Computed values

Task: estimate the PBEsol ΔSCF on r²SCAN+rVV10 geometries result for a surface O atom (bonded to Si, and to Zr of the adsorbate; accepting an H bond from O; 0.3 Å above the adsorbate-free surface's top heavy atom) beside reacted Zr(NMe2)4 (turned into C8H25N4Zr (with H from the slab, on O)) on (0001) surface of α-quartz (SiO<sub>2</sub>) with 9.7 geminal silanol groups per nm² (θ = 0.70 nm⁻²) (remark: its lab check passed, but had no case like this; other products may be lower).
Answer: O 1s binding energy (referenced to the vacuum level of the adsorbate-free surface, calibrated to one measured line) 536.06 eV and XPS chemical shift of O 1s from the substrate component -1.92 eV